First-principles data

[transition-state theory on r²SCAN+rVV10] Cl-terminated Ge(001)-(2×1), reaction GeH4(g) + Cl* → GeH3* + HCl(g) (exchange with a surface group; the two bonds swap partners) at a surface Ge atom, 2.56 nm² surface cell (remark: not checked against measurements): base-10 logarithm of the per-site rate (s⁻¹, per free site) of barrier crossing from the gas at 1 Torr and 300 °C = -8.3, base-10 logarithm of the per-site rate (s⁻¹, per free site) of barrier crossing from the gas at 1 Torr and 400 °C = -6.6, base-10 logarithm of the per-site rate (s⁻¹, per free site) of barrier crossing from the gas at 1 Torr and 500 °C = -5.3
[transition-state theory on HSE06-D3(BJ)//r²SCAN+rVV10 with a ωB97M-V cluster correction] α-cristobalite SiO2(101) slab terminated with Cl at an areal density of 4.9 nm⁻², etch step (*O)3SiCl + HCl(g) → (*O)2SiCl2 + *OH (HCl breaking the Si-O back bond), 1.63 nm² surface cell (remark: r2SCAN+rVV10 missed its lab check on barriers): log10 reaction rate (s⁻¹ per free site, from gas, 1 Torr, 25 °C) = -25.3, log10 reaction rate (s⁻¹ per free site, from gas, 1 Torr, 250 °C) = -13.6, log10 reaction rate (s⁻¹ per free site, from gas, 1 Torr, 600 °C) = -7.3, log10 of the forward rate constant (s⁻¹) at 25 °C, starting from the adsorbed reactant = -18.9, log10 of the forward rate constant (s⁻¹) at 250 °C, starting from the adsorbed reactant = -6.2